bare (001) face of tetragonal-phase SrTiO$_3$, terminated by a SrO plane, etch step CH3F(g) → CH3 (on 1 O) + F (on 2 Sr) (CH3F breaking its C-F bond), 1.21 nm² cell by r²SCAN+rVV10 (remark: not checked against measurements) → E(TS) − E(adsorbed state) 1.86 eV, transition-state energy relative to the separated reactants 1.42 eV, reverse activation energy 3.13 eV
the reaction CH3C(CH)CH3* → CH3C(C)CH3* + H* on Ir(111) by r²SCAN+rVV10//rev-vdW-DF2 (remark: not checked against measurements) → reaction energy E$_{rxn}$, non-interacting separate adsorbates -0.75 eV